Simulation summary

calcium metal, (110) film, thickness ~14 Å, Ba replacing the outermost Ca atoms | GGA-PBEsol | work function 2.4 eV